DFT results

Zr4CuGa (P4/mcc) | DFT-PBEsol | compression modulus: 115 GPa
Nb3V2W3 (Cmmm) | MACE-MPA-0 (machine-learned potential) | compression modulus: 234 GPa
Ca$_{3}$ZrPd$_{4}$ (P4/mmm) | DFT-PBEsol | compression modulus: 74 GPa
Ni$_{6}$BSn$_{2}$ (Fm$\bar{3}$m) | MACE-MPA-0 (machine-learned potential) | compression modulus: 157 GPa